DFT results

PBEsol run on cubic CsCaBr3 finished: hole mass (harmonic mean over directions) = 1.276 m_e
r2SCAN+rVV10 run on GeBi3SbTe7 (space group P3m1), +2.4% biaxial strain in the (0001) plane, other dimensions held finished: hole mass (harmonic mean over directions) = 0.266 m_e, energy relative to the unstrained cell = 10.38 meV/atom, mean in-plane stress, positive in tension = 2.044 GPa
optB88-vdW run on Mg2Zn3O5 (space group Imm2) finished: hole mass (harmonic mean over directions) = 1.232 m_e
GLLB-SC run on zinc blende GaP (space group F-43m, #216), biaxial ε∥ = -1.2%, (001) plane finished: hole mass (harmonic mean over directions) = 0.236 m_e [experimental value: unstrained GaP (F-43m): hole mass = 0.5 m_e (298 K)]
PBE run on α-Si3N4, uniaxially strained by +1.6% along [11-20] (remark: doubtful) finished: hole mass (harmonic mean over directions) = 1.395 m_e
optB88-vdW run on pseudobrookite-type MgTi2O5, biaxial ε∥ = +2%, (100) plane (remark: doubtful) finished: hole mass (harmonic mean over directions) = 2.992 m_e
PBE run on NaHHf2O5 (space group Cm, #8) (remark: doubtful) finished: hole mass (harmonic mean over directions) = 1.611 m_e
PBE run on La2NiO4 (space group Fmmm, #69), strained +4.5% in shear between [110] and [001] (remark: doubtful) finished: hole mass (harmonic mean over directions) = 0.528 m_e
GFN1-xTB (tight binding) run on HfTi3O8 (space group Cmmm, #65), +4.5% biaxial strain parallel to (010), zero out-of-plane strain finished: hole mass (harmonic mean over directions) = 0.839 m_e, energy relative to the unstrained cell = 40.08 meV/atom, mean in-plane stress, positive in tension = 12.90 GPa
PBEsol run on CaPbSn2O6 (space group Amm2, #38) (remark: doubtful) finished: hole mass (harmonic mean over directions) = 1.496 m_e
PBEsol run on CaB2SnO6 (space group R-3, #148) finished: hole mass (harmonic mean over directions) = 2.440 m_e
revTPSS run on Li2MnV3O8 (space group R3m), -0.5% uniaxial strain along [0001] finished: hole mass (harmonic mean over directions) = 2.326 m_e, largest spin moment on one atom = 4.206 μB
r2SCAN run on Pb6Zn2S3Se5 (space group Pm), on the lattice of Pb6Cd2S3Se5 finished: hole mass (harmonic mean over directions) = 0.320 m_e
r2SCAN run on NaMg4LaBi4 (space group P2/m) finished: hole mass (harmonic mean over directions) = 0.206 m_e
r2SCAN run on tetragonal BaTiO3 (space group P4mm), -2.4% biaxial strain in the (110) plane (remark: doubtful) finished: hole mass (harmonic mean over directions) = 1.194 m_e
PBEsol+D3(BJ) run on Cs3IBr2 (space group P-6m2, #187) finished: hole mass (harmonic mean over directions) = 2.086 m_e, shear modulus (Hill average) = 4.58 GPa, Young's modulus (Hill average) = 12.36 GPa, elastic constant C11 = 15.25 GPa, elastic constant C12 = 11.97 GPa
RPBE run on LaLuO3 (space group P-3m1, #164) finished: hole mass (harmonic mean over directions) = 3.836 m_e
PBE+D3(BJ) run on Zr2Sn2S7Se (space group P3m1), at 2 GPa finished: hole mass (harmonic mean over directions) = 0.302 m_e
r2SCAN run on BeLa2Sb2Te (space group P-6m2) finished: hole mass (harmonic mean over directions) = 0.472 m_e
PBEsol run on SiO2 (space group P6422, #181), -2.4% biaxial strain parallel to (0001), zero out-of-plane strain (remark: doubtful) finished: hole mass (harmonic mean over directions) = 2.247 m_e
r2SCAN run on Ga2LuAlO6 (space group R3, #146), uniaxially strained by -2% along [0001] finished: hole mass (harmonic mean over directions) = 2.127 m_e
PBE run on GaAl2AsSb2 (space group P3m1, #156) finished: hole mass (harmonic mean over directions) = 0.109 m_e, shear modulus (Hill average) = 31.94 GPa, Young's modulus (Hill average) = 79.83 GPa, elastic constant C11 = 100.6 GPa, elastic constant C12 = 31.40 GPa
r2SCAN+D3(BJ) run on W4SSe6Te (space group Cm), -0.75% biaxial strain in the (100) plane finished: hole mass (harmonic mean over directions) = 0.941 m_e, energy relative to the unstrained cell = 1.796 meV/atom, mean in-plane stress, positive in tension = -1.798 GPa
PBE run on BaO (space group P4/nmm, #129), with the lattice vectors of PbO (remark: doubtful) finished: hole mass (harmonic mean over directions) = 1.484 m_e
PBEsol run on W3MoO12 (space group P4/mmm, #123), strained +1.12% in shear between [100] and [001] (remark: doubtful: the gap is so narrow that the bands may be inverted) finished: hole mass (harmonic mean over directions) = 1.733 m_e
LDA run on Cd4HgTe5 (space group Imm2), +1.5% uniaxial strain along [100] finished: hole mass (harmonic mean over directions) = 0.093 m_e, energy relative to the unstrained cell = 0.921 meV/atom, uniaxial stress, positive in tension = 0.593 GPa
GLLB-SC run on PtSe2, 2D form, -1.2% in-plane uniaxial strain perpendicular to the shortest lattice vector finished: hole mass (harmonic mean over directions) = 1.317 m_e
LDA run on Ba2ZrTiO6 (space group Amm2, #38), uniaxially strained by +1% along [100] (remark: doubtful) finished: hole mass (harmonic mean over directions) = 1.281 m_e
PBEsol run on MgTa2O6 (space group P42/mnm) finished: hole mass (harmonic mean over directions) = 1.968 m_e
PBEsol run on MoS2, 2D form, -0.5% uniaxial strain along the shortest lattice vector (remark: doubtful) finished: hole mass (harmonic mean over directions) = 0.560 m_e
PBE run on Pb2BiVO6 (space group Amm2, #38) finished: hole mass (harmonic mean over directions) = 0.820 m_e
revPBE run on BaAl2HfO6 (space group P4/mmm, #123), 7.5 GPa (remark: doubtful) finished: hole mass (harmonic mean over directions) = 1.803 m_e